Simulation summary

TiIrCu₄ (F4̄3m)
functional: r2SCAN
Hill-averaged Poisson ratio: 0.349
longitudinal acoustic velocity (polycrystalline average): 5.156 km/s
polycrystalline transverse sound velocity: 2.482 km/s
θ_D^el: 358.6 K

ordered In₀.₂₅Al₀.₅Ga₀.₂₅Sb₀.₇₅As₀.₂₅ (Pm)
functional: r2SCAN
lattice parameter a: 7.128 angstrom
cell parameter along the b axis: 4.336 angstrom
c: 7.514 angstrom
crystal density: 4.853 g/cm^3
mean nearest-neighbour (NN) spacing: 2.604 angstrom
β (conventional cell): 90.13 degrees

LuScS2 (P-3m1)
functional: PET-OMat-S (machine-learned potential)
cell volume per atom: 18.8 Å3/atom

CoCuAuNi₂ (P4mm), +1.6% (001) biaxial strain, out-of-plane dimension fixed
functional: r2SCAN
electronic density of states near the Fermi level (within about 0.2 eV): 0.910 states/eV per atom
spin polarization near E_F: -65.68 %
largest on-site spin moment: 2.096 μ_B
E_strain: 7.506 meV per atom
mean in-plane stress σ_∥ (positive = tensile): 5.713 GPa

CrRuFeAl (F4̄3m)
functional: PBEsol+DMFT
largest screened d-shell local moment in the paramagnetic phase: 1.025 μ_B
largest instantaneous d-electron local moment: 2.187 μ_B
mass enhancement factor: 1.964

MoMnPt4Al2 (P4mm)
functional: HSE06
net spin moment: 0.00 μB/atom

ordered InAlAs₀.₅P₂.₅ (I4̄m2)
functional: r2SCAN
cell volume per atom: 22.7 Å3/atom

brownmillerite-type Sr₂In₂O₅, -1.5% uniaxial strain parallel to [010]
functional: PBEsol
electron effective mass m*: 0.30 m_0

CoAuAgSn₂ (P3m1), spin-restricted
functional: LDA
electronic density of states near the Fermi level (within about 0.4 eV): 0.465 states/eV per atom

C₁₈H₄Cl₄N₄S₄ (P1̄), 2 GPa
functional: HSE06+D3
calculated band gap: 1.80 eV

IrMn3Ag2 (Pm), -2% biaxial strain in the (001) plane
functional: CHGNet 0.3.0 (machine-learned potential)
remark: doubtful
E_strain: 4.286 meV per atom
mean in-plane stress σ_∥ (positive = tensile): -1.867 GPa

PbSn₅Te₆ (C2/m)
functional: r2SCAN
lattice parameter a: 7.838 angstrom
cell parameter along the b axis: 13.58 angstrom
c: 7.844 angstrom
crystal density: 6.606 g/cm^3
mean nearest-neighbour (NN) spacing: 3.178 angstrom
β (conventional cell): 109.4 degrees

Mg₂PbZn₂Te₅ (I4̄m2), in the Mg₂CdZn₂Te₅ lattice
functional: MN15
calculated band gap: 2.68 eV

SrPtGa (P2₁3)
functional: r2SCAN
formation energy: -0.93 eV per atom

LaMoO4 (I41/a)
functional: PBEsol
formation energy: -2.68 eV per atom

rhombohedral PbZrO₃ (R3c)
functional: PBEsol
crystal density: 8.117 g/cm^3
mean nearest-neighbour (NN) spacing: 2.125 angstrom
lattice parameter a: 5.836 angstrom
c: 14.42 angstrom
⟨d_NN⟩ (Zr site, 6-fold coordination): 2.100 angstrom
measured: PbZrO3 (Pbam): density = 8.3 g/cm³

RhCo3Ni2Al6 (I4/mmm)
functional: LDA
electronic density of states near the Fermi level (within about 0.4 eV): 0.549 states/eV per atom
largest on-site spin moment: 0.001 μ_B

LiBa₂AuAs₂ (P6̄m2)
functional: N12
formation energy: -0.80 eV per atom

TiRh₆Al₅ (Cmmm)
functional: PET-OMat-S (machine-learned potential)
remark: without LO-TO splitting
top zone-centre optical mode: 362 1/cm

ZrRuFeSn (P4₂/mmc)
functional: HSE06
remark: doubtful: it includes the strain energy of another functional's geometry
energy relative to the F4̄3m ordering: 23.57 meV per atom

BaInSn₄ (Immm)
functional: r2SCAN
formation energy: -0.32 eV per atom

La₂PdNiSb₂ (P6̄m2)
functional: PBEsol
electronic density of states near the Fermi level (within about 0.2 eV): 0.567 states/eV per atom
G_VRH: 33.37 GPa
VRH Young's modulus: 88.98 GPa
stiffness matrix element C11: 155.3 GPa
stiffness matrix element C12: 100.6 GPa
stiffness matrix element C13: 59.70 GPa

C₄H₁₀ (P2₁/c), biaxial ε_∥ = -2.4%, (001) plane
functional: SCC-DFTB+LJ (tight binding)
electron effective mass m*: 1.17 m_0

Ba₂N (R3̄m)
functional: r²SCAN+D3(BJ)
electronic density of states near the Fermi level (within about 0.2 eV): 0.537 states/eV per atom
mean Fermi velocity ⟨v_F⟩: 3.096 10⁵ m/s

Ti₂InN (R3m), biaxial ε_∥ = -3%, (112̄0) plane
functional: r2SCAN
cell volume per atom: 13.8 Å3/atom

Pt₇Pd₂ (P6̄2m)
functional: LDA
remark: doubtful: it includes the strain energy of another functional's geometry
formation energy: 0.09 eV per atom

Sr₅N₂Se₂ (C2/m), 6 GPa
functional: HSE06
calculated minimum direct band gap: 2.039 eV
m_h* (harmonic average over directions): 1.030 m_0

Zr₄GaSiC₂ (P6̄m2)
functional: PET-OMat-S (machine-learned potential)
remark: without LO-TO splitting
top zone-centre optical mode: 554 1/cm

Ba₂AgAu₄Sb₃ (P4̄m2), +0.75% uniaxial strain parallel to [110]
functional: r2SCAN
electronic density of states near the Fermi level (within about 0.2 eV): 0.270 states/eV per atom
E_strain: 0.121 meV per atom
uniaxial tensile stress (negative in compression): 0.285 GPa

Ag4AlGa (Pmc21)
functional: HSEsol
calculated band gap: 0.00 eV

FeNiCu₂ (I4̄m2)
functional: r2SCAN
electronic density of states near the Fermi level (within about 0.2 eV): 0.639 states/eV per atom
mean Fermi velocity ⟨v_F⟩: 3.281 10⁵ m/s
spin polarization near E_F: -56.36 %
largest on-site spin moment: 3.210 μ_B
orbital magnetic moment of the most magnetic element: 0.061 μ_B

AgSnTlS₃ (Cmcm), biaxial ε_∥ = +0.8%, (001) plane
functional: PBEsol
cell volume per atom: 22.8 Å3/atom